First-principles data

At the PBEsol on HSE06 geometries level, the Mg–C complex (Mg_{C}–C_{i}) in diamond (carbon) (charge -1, spin 1/2, about Cs symmetry, nucleus: C with 4 C at 1.34 to 1.51 Å, part of the defect, 1.34 Å from the atom with the most spin) shows an isotropic ¹³C hyperfine coupling constant of -18.9 MHz, a dipolar part of the ¹³C hyperfine interaction, (A∥ − A_iso)/2 of -2.20 MHz and a spin density integrated over the atom's Voronoi cell of 0.009 electrons.
According to PBEsol on HSE06 geometries, the Al–vacancy complex (Al_{Si}–V_{C}) in beta-silicon carbide (3C polytype, charge 0, spin 1/2, about Cs symmetry, nucleus: C with 4 Si at 1.87 to 1.89 Å, 1.87 Å from the atom with the most spin, mean of 2 alike) (remark: another electronic state than HSE06's) has an isotropic ¹³C hyperfine coupling constant of 0.55 MHz, a dipolar part of the ¹³C hyperfine interaction, (A∥ − A_iso)/2 of 0.52 MHz and a spin density integrated over the atom's Voronoi cell of 0.006 electrons.